indium tribromide (P-3, #147) by HSE06 → computed smallest valence-to-conduction band separation at the same k-point 2.51 eV
Ca2CuNiN2 (P42/mnm) by r2SCAN → shear modulus μ 55 GPa, Young modulus 141 GPa
Ba2AgBiTi4O12 (Amm2) by r2SCAN → heat of formation -2.86 eV per atom
TaOsP (Pnma), (111) surface by r2SCAN → work function Φ 4.37 eV
Cd4BeTe5 (I-4, #82) by r2SCAN+rVV10 → heat of formation -0.50 eV per atom
Cs8ZnIn10 (P4/nnc, #126), temperature: 300 by r2SCAN → largest principal value of the r2SCAN BTE lattice thermal conductivity tensor at 300 K 0.25 W/(m K), isotropic average of the lattice thermal conductivity tensor at 300 K without isotopic disorder (phonon Boltzmann equation, r2SCAN meta-GGA) 0.24 W/(m K), four-phonon (4ph) share of scattering among the phonons responsible for heat transport at 300 K from the Peierls–Boltzmann equation in r2SCAN 9.1 %, phonon MFP at 50% of cumulative κL at 300 K from the Boltzmann transport equation with r2SCAN 18.1 nm, r2SCAN phonon thermal conductivity in the a direction at 300 K from Boltzmann transport theory 0.25 W/(m K), lattice thermal conductivity along the b axis at 300 K (BTE, r2SCAN) 0.25 W/(m K)
Cr12O17S (C2, #5) by r2SCAN+U → bulk modulus 218 GPa
RuOsP8 (P-31c, #163) by HSE06 → computed smallest valence-to-conduction band separation at the same k-point 0.61 eV
Ta3Bi13H4 (Pmma, #51) by r2SCAN → theoretical density 10.35 g/cm3, signed distance to the hull of all other phases (positive above) 86 meV atom⁻¹, cohesive energy 3.12 eV per atom, DOS(EF) 0.23 per eV per atom
CaPbSnTe3 (I4mm, #107) by HSE06 → computed smallest valence-to-conduction band separation at the same k-point 1.05 eV
As3Cl7 (P-1, #2) by rev-vdW-DF2 → heat of formation -0.71 eV per atom
(203) Ag2MgTe2 surface (P4_2/nmc, #137) by r2SCAN+rVV10 (remark: perhaps lowered by a distortion) → surface energy σ 0.34 J/m2